Simulation summary

Crystal	Symmetry	Theory	Computed band gap [eV]
W2ReTe4Se2	P3m1	MS-PBEl	0.00